DFT results

| Crystal | System | Functional | Remark | Adsorption energy prior to reaction, negative for binding [eV] | Product energy referenced to the separated reactants [eV] |
|---|---|---|---|---|---|
| Cl-covered Si(001)-2×1 | reaction GeH2(g) + Cl* → GeH2Cl* (insertion in a surface bond) at a surface Si atom, 2.36 nm² cell | ωB97M-V//r2SCAN+rVV10 | not checked against measurements | -0.38 | -1.71 |